We ran PET-OMAD-S (machine-learned potential) on hexagonal Hf$_{4}$TeS (space group P$\bar{6}$m2) (P$\bar{6}$m2 configuration, 50% heteroatomic pairs) and found that its isotropic shear modulus μ (Hill approximation) is 64.74 GPa, its Hill-averaged Young's modulus is 163.6 GPa, its stiffness matrix element C11 is 165.9 GPa, its stiffness matrix element C12 is 72.83 GPa, its stiffness matrix element C13 is 84.19 GPa and its stiffness matrix element C33 is 243.2 GPa. When tetragonal intermetallic RuNi$_{6}$Cu (space group P4/mmm) is calculated with MACE-MPA-0 (machine-learned potential), the isotropic shear modulus μ (Hill approximation) is 91.51 GPa, the Hill-averaged Young's modulus is 237.6 GPa, the stiffness matrix element C11 is 276.5 GPa, the stiffness matrix element C12 is 152.6 GPa, the stiffness matrix element C13 is 160.6 GPa and the stiffness matrix element C33 is 263.6 GPa. When monoclinic SrCF (space group C2/m) is calculated with GGA-PBEsol, the isotropic shear modulus μ (Hill approximation) is 15.42 GPa, the Hill-averaged Young's modulus is 42.42 GPa, the Poisson's ratio (Voigt–Reuss–Hill average) is 0.376, the speed of sound (longitudinal, polycrystalline) is 4.518 km/s and the transverse sound velocity v$_{t}$ of the polycrystalline aggregate is 2.017 km/s. We ran rVV10 on triclinic C$_{12}$H$_{4}$F$_{4}$At$_{2}$O$_{2}$ (space group P$\bar{1}$) and found that its isotropic shear modulus μ (Hill approximation) is 4.59 GPa, its Hill-averaged Young's modulus is 12.38 GPa and its Poisson's ratio (Voigt–Reuss–Hill average) is 0.348. We ran SevenNet-l3i5 (machine-learned potential) on monoclinic silver aluminum gallium telluride Ag$_{4}$AlGa$_{3}$Te$_{8}$ (space group C2) and found that its isotropic shear modulus μ (Hill approximation) is 13.03 GPa, its Hill-averaged Young's modulus is 35.18 GPa, its Poisson's ratio (Voigt–Reuss–Hill average) is 0.350, its speed of sound (longitudinal, polycrystalline) is 3.198 km/s, its transverse sound velocity v$_{t}$ of the polycrystalline aggregate is 1.535 km/s and its Debye temperature from elastic constants is 162.4 K. We ran GFN1-xTB (tight binding) on orthorhombic aluminum gallium nitride AlGa$_{3}$N$_{4}$ (space group Pmm2) and found that its isotropic shear modulus μ (Hill approximation) is 53.74 GPa, its Hill-averaged Young's modulus is 136.2 GPa, its Poisson's ratio (Voigt–Reuss–Hill average) is 0.267, its estimated Vickers hardness (empirical correlation) is 8.114 GPa, its speed of sound (longitudinal, polycrystalline) is 5.965 km/s and its transverse sound velocity v$_{t}$ of the polycrystalline aggregate is 3.363 km/s. When rhombohedral strontium lanthanum tantalum oxide Sr$_{2}$LaTaO$_{6}$ (space group R$\bar{3}$) is calculated with GGA-PBEsol, the isotropic shear modulus μ (Hill approximation) is 47.75 GPa, the Hill-averaged Young's modulus is 127.5 GPa, the stiffness matrix element C11 is 231.3 GPa, the stiffness matrix element C12 is 114.0 GPa and the stiffness matrix element C13 is 74.67 GPa. We ran SevenNet-l3i5 (machine-learned potential) on cubic intermetallic Mn$_{2}$IrIn (space group F$\bar{4}$3m) and found that its isotropic shear modulus μ (Hill approximation) is 38.15 GPa, its Hill-averaged Young's modulus is 104.5 GPa, its stiffness matrix element C11 is 155.8 GPa, its stiffness matrix element C12 is 122.3 GPa, its stiffness matrix element C44 is 65.47 GPa and its Poisson's ratio (Voigt–Reuss–Hill average) is 0.369. When tetragonal intermetallic Sr$_{5}$CaMg$_{4}$ (space group P4/mmm) is calculated with PET-OMat-S (machine-learned potential), the isotropic shear modulus μ (Hill approximation) is 10.05 GPa, the Hill-averaged Young's modulus is 24.98 GPa, the stiffness matrix element C11 is 25.83 GPa, the stiffness matrix element C12 is 11.54 GPa, the stiffness matrix element C13 is 12.97 GPa and the stiffness matrix element C33 is 19.75 GPa. When orthorhombic intermetallic Ti$_{2}$Cu$_{3}$ (space group Cmcm) is calculated with MACE-MPA-0 (machine-learned potential), the isotropic shear modulus μ (Hill approximation) is 37.54 GPa, the Hill-averaged Young's modulus is 102.2 GPa, the Poisson's ratio (Voigt–Reuss–Hill average) is 0.361, the speed of sound (longitudinal, polycrystalline) is 5.042 km/s, the transverse sound velocity v$_{t}$ of the polycrystalline aggregate is 2.349 km/s and the Debye temperature from elastic constants is 326.9 K. We ran EAM (force field) on rhombohedral intermetallic Fe$_{3}$Pd$_{4}$ (space group R3) and found that its isotropic shear modulus μ (Hill approximation) is 50.83 GPa, its Hill-averaged Young's modulus is 139.7 GPa, its stiffness matrix element C11 is 276.3 GPa, its stiffness matrix element C12 is 148.7 GPa, its stiffness matrix element C13 is 128.4 GPa and its stiffness matrix element C33 is 294.2 GPa. We ran MACE-MPA-0+D3(BJ) (machine-learned potential) on cubic Li$_{9}$NO$_{3}$ (space group Pm$\bar{3}$m) and found that its isotropic shear modulus μ (Hill approximation) is 71.12 GPa, its Hill-averaged Young's modulus is 172.3 GPa, its stiffness matrix element C11 is 193.5 GPa, its stiffness matrix element C12 is 52.41 GPa, its stiffness matrix element C44 is 71.51 GPa and its Poisson's ratio (Voigt–Reuss–Hill average) is 0.211.